Computed values

formula	symmetry	theory	result	lab value
CsTaF6	Pa-3	r2SCAN	electronic permittivity 2.06; lowest optical vibration at Γ 14 cm⁻¹; highest vibration at Γ, with the longitudinal shift 686 cm⁻¹	-
CaPb2Cl6	I4/mmm	r2SCAN	electronic permittivity 3.86	-
HoOBr	P4/nmm	r2SCAN	electronic permittivity 3.90	-
MgAl2Te4	I-42m	r2SCAN	electronic permittivity 6.39	-
NaTe	Cmcm	r2SCAN	electronic permittivity 7.06	-
ZrO2	P42/nmc	r2SCAN	electronic permittivity 5.07; lowest optical vibration at Γ 102 cm⁻¹; highest vibration at Γ, with the longitudinal shift 745 cm⁻¹; mean frequency of the polar vibrations 112 cm⁻¹	electronic permittivity 4.9 (tetragonal, average over directions)
Y3GaS6	Cmc21	r2SCAN	electronic permittivity 5.95; lowest optical vibration at Γ 83 cm⁻¹; highest vibration at Γ, with the longitudinal shift 386 cm⁻¹	-
Ca2PdTiO6	P21/c	r2SCAN	electronic permittivity 7.87; lowest optical vibration at Γ 123 cm⁻¹; highest vibration at Γ, with the longitudinal shift 747 cm⁻¹; mean frequency of the polar vibrations 235 cm⁻¹	-